Calculated properties

Within r2SCAN+rVV10, the band of the skeletal bend at N bonded to two C and two Ga (mixed with the skeletal bend at Ga bonded to four N; the lower in wavenumber of 2 such; one mode per cell) at the reacting site after the step Hf(NMe2)4 → Hf(NMe2)3* + NMe2* on bare GaN(10-10) (cell area 1.0 nm²) (remark: not checked against measurements; the product may have lower forms) is found to have an IR intensity per cell with the field normal to the surface of 0.0 km/mol.
The Al_Si–Vac_C complex in 4H-SiC (Si on h and C on k, m = 0 μB at charge -1, m = 1 μB at charge -2, q = -1 in a metastable configuration) was studied in DFT-HSE06 (remark: the spin is unsure), where its ΔQ (-1/-2) equals 1.91 amu^½ Å and its maximum atomic displacement between charge states -1 and -2 equals 0.22 Å.